Computed values

We ran TPSS on rock-salt silicon carbide (remark: doubtful: it includes the strain energy of another functional's geometry) and found that its energy relative to the R3m phase is 703.4 meV/atom.